DFT-HSE06 run on ZrGe7O16 (Immm) finished: formation energy = -1.87 eV/atom
r2SCAN+rVV10 run on Bi2O2S (No. 58) finished: calculated band gap = 1.17 eV
a fit to the RPA's screening (on r2SCAN's bands) run on SrWN3 (No. 14) finished: inverse range of the screening = 1.35 Å⁻¹
DFT-r2SCAN run on La3S4 (I4/mmm) finished: magnetic moment = 0.00 μB/atom
r2SCAN+DMFT at 600 K with no U on the anions and a fixed double counting run on Nd2CoN3 (No. 71), double counting: fixed, bands: r2scan, kelvin: 600 finished: resistivity's change with a tenth of the assumed scattering rate = 55 %
DFT-r2SCAN run on HfAl4C4(0001) surface (No. 164) finished: surface energy = 1.19 J/m2
DFT-r2SCAN run on Sc4InN3(10-11) surface (No. 194) finished: surface energy = 1.58 J/m2
r2SCAN+D4 run on β-V2O5 finished: density = 3.82 g/cm³, energy above competing phases = 24 meV/atom [experimental value: V2O5 (shcherbinaite, Pmmn): density 3.36 g/cm³ (synthetic)]
derived from AMSET without the carriers' screening of phonons (r2SCAN's bands fitted to HSE06's, with spin-orbit coupling), and from the phonons' Boltzmann equation (r2SCAN+rVV10) run on CdIn2Se4 (No. 121) finished: peak figure of merit with electrons at 600 K for the lattice scaled from 300 K = 0.109
DFT-HSE06 run on rhombohedral BaTiO3 finished: formation energy = -3.23 eV/atom [experimental value: BaTiO3 (P4mm): formation enthalpy -1659.8 kJ/mol (298 K)]
DFT-r2SCAN run on InZr4N3 (No. 194) finished: bulk modulus = 184 GPa
DFT-r2SCAN run on LaS2(2 0 1) surface (No. 62) finished: ionization potential = 4.54 eV
r2SCAN+rVV10 run on AgZn2GaSe4 (Cm) finished: volume = 23.5 Å³/atom
Boltzmann equation in r2SCAN+U run on K2CoV2O7 (P-421m) finished: share of the lattice thermal conductivity that is tunnelling between modes at 300 K by the Boltzmann equation in r2SCAN+U = 37.86 %, mean width of the phonons, as a share of their frequency, at 300 K by the Boltzmann equation in r2SCAN+U = 6.61 %
DFT-r2SCAN run on Nb2VB6 (P6/mmm), (10-13) surface finished: surface energy = 1.92 J/m2
r2SCANh run on rosiaite-type CaSb2O6 finished: formation energy = -2.07 eV/atom
r2SCAN+rVV10 run on Ag4Au3Ga (No. 139) finished: bulk modulus = 128 GPa
G₀W₀@r2SCAN (with r2SCAN's spin-orbit coupling added) run on ordered Mg0.4Cd0.6Se (No. 119) finished: calculated least direct gap by G0W0 with spin-orbit coupling = 2.58 eV, calculated excess of the least direct gap over the band gap by G0W0 with spin-orbit coupling = 0.00 eV
r2SCAN+rVV10 run on Mg2ZnP2(10-12) surface (No. 156) finished: surface energy = 0.88 J/m2
a photodiode's simulation (drift-diffusion from r2SCAN+rVV10 and HSE06, with an input set by hand) run on Tl2Sn2S5 (No. 15), wavelength: 355, thickness: 2000, diameter: 80, bias: 5, gap: HSE06, bands: semilocal, electron mobility: 20, hole mobility: 1.5, permittivity: 10, shift: 0.7 (remark: with an input set by hand) finished: photodiode bandwidth = 1.46 GHz, quantum efficiency at 355 nm = 100 %, bandwidth-efficiency product = 1.46 GHz, saturation current density = 116.0 A/cm²
r2SCAN+rVV10 run on Sr2La2MgTi3O12 (No. 1) finished: calculated band gap = 2.47 eV
DFT-r2SCAN run on chalcopyrite In0.5Ga0.5P(1 1 0) surface finished: ionization potential = 5.49 eV
DFT-r2SCAN run on YAgIn2 (I4/mmm) finished: formation energy = -0.47 eV/atom
r2SCAN+U+rVV10 run on Li4CoSbO6 (No. 5) finished: volume = 8.7 Å³/atom